Computed values

MoCl4/SiHCl3/H2 thermal ALD of MoSi2 on Mo/Si-terminated tetragonal MoSi2(110), doses: 10 Pa for 2 s then 100 Pa for 10 s then 100 Pa for 10 s, with 5 s purges / a mean-field microkinetic model on rev-vdW-DF2 (worse than guessing on published processes) (remark: this model missed its lab check; some by-products' volatility is assumed; self-limited growth; the amount may depend on the film's assumed reach) / net Mo gain per ALD cycle at a substrate temperature of 300 °C 14 atoms/nm² / net Si gain per ALD cycle at a substrate temperature of 300 °C 29 atoms/nm² / net Mo gain per ALD cycle at a substrate temperature of 400 °C 19 atoms/nm² / net Si gain per ALD cycle at a substrate temperature of 400 °C 38 atoms/nm²
thermal ALD cycle MoF5 / purge / H2O / purge for Mo on Mo(110), doses: 10 Pa for 2 s then 100 Pa for 10 s, with 5 s purges / a mean-field microkinetic model on RPBE//rev-vdW-DF2 (worse than guessing on published processes) (remark: this model missed its lab check; saturation is unsure, as dense layers rebuild the surface; no growth of Mo; that may be false, as this functional puts deposition too far uphill) / net Mo gain per ALD cycle at a substrate temperature of 300 °C -0.0099 atoms/nm²